Simulation summary

r2SCAN meta-GGA predicts that triclinic Cr2 Mn1 Te4 (P-1) has a shear modulus (Hill average) of 26.57 GPa, a Young's modulus (Hill average) of 66.84 GPa, a highest zone-centre vibration of the computed cell of 234.2 cm⁻¹, a largest spin moment on one atom of 4.403 μB, a Poisson's ratio (Hill average) of 0.258 and a longitudinal speed of sound in a polycrystal of 3.619 km/s. rev-vdW-DF2 predicts that triclinic Cl4 Pd1 Pt1 S4 (P-1) has a shear modulus (Hill average) of 21.12 GPa, a Young's modulus (Hill average) of 53.16 GPa, a highest zone-centre vibration of the computed cell of 431.2 cm⁻¹, an energy of mixing from PtS2Cl2 and PdS2Cl2 in the C2/m structure of -0.301 meV/atom and a Poisson's ratio (Hill average) of 0.259. PET-OMAD-S (machine-learned potential) gives hexagonal titanium(II) selenide (P-6m2) a shear modulus (Hill average) of 87.97 GPa, a Young's modulus (Hill average) of 212.2 GPa, an elastic constant C11 of 192.6 GPa, an elastic constant C12 of 60.07 GPa, an elastic constant C13 of 81.00 GPa and an elastic constant C33 of 277.2 GPa. PET-MAD-S 1.6 (machine-learned potential) gives hexagonal N2 Sn1 Ti3 (P63/mmc) a shear modulus (Hill average) of 95.95 GPa, a Young's modulus (Hill average) of 240.4 GPa, an elastic constant C11 of 280.6 GPa, an elastic constant C12 of 88.44 GPa, an elastic constant C13 of 109.4 GPa and an elastic constant C33 of 283.5 GPa. PET-OMAD-S (machine-learned potential) predicts that LaAgGa6 (P4/mmm) has a shear modulus (Hill average) of 15.75 GPa, a Young's modulus (Hill average) of 43.87 GPa, an elastic constant C11 of 76.80 GPa, an elastic constant C12 of 70.69 GPa, an elastic constant C13 of 52.15 GPa and an elastic constant C33 of 111.7 GPa. SevenNet-l3i5 (machine-learned potential) gives orthorhombic Nb1 O7 Y3 (Cmcm) a shear modulus (Hill average) of 74.99 GPa, a Young's modulus (Hill average) of 190.5 GPa, a Poisson's ratio (Hill average) of 0.270, a longitudinal speed of sound in a polycrystal of 6.716 km/s, a transverse speed of sound in a polycrystal of 3.770 km/s and an elastic Debye temperature of 524.6 K. Experimentally, Nb1 O7 Y3 (Fm-3m) has a Young's modulus of 236 GPa. DFT (PBEsol) predicts that Pb4CdTe5 (I4/m) has a shear modulus (Hill average) of 22.63 GPa, a Young's modulus (Hill average) of 58.29 GPa, an elastic constant C11 of 97.82 GPa, an elastic constant C12 of 31.90 GPa, an elastic constant C13 of 9.62 GPa and an elastic constant C33 of 114.2 GPa. SevenNet-l3i5 (machine-learned potential) predicts that monoclinic Au1 Cl1 Cs3 I2 K1 (Pm) has a shear modulus (Hill average) of 3.48 GPa, a Young's modulus (Hill average) of 9.24 GPa, a Poisson's ratio (Hill average) of 0.329, a longitudinal speed of sound in a polycrystal of 1.887 km/s, a transverse speed of sound in a polycrystal of 0.952 km/s and an elastic Debye temperature of 86.26 K.